Simulation summary

According to r2SCAN+rVV10, a tetragonal P4mm PbZr₀.₅Ti₀.₅O₃(001) ferroelectric capacitor with Cu(001) electrodes under short-circuit boundary conditions (17 cation planes thick, ending in (Zr,Ti)O2, ordered alloy, fcc Cu strained to fit the film, abrupt single-domain model, at the interface that the polarization points away from) (remark: not checked against measurements) has an areal density of contacts from the film's Ti to the electrode's Cu of 12.6 per nm², a shortest length of contacts from the film's Ti to the electrode's Cu of 2.95 Å and a mean length of contacts from the film's Ti to the electrode's Cu of 2.96 Å.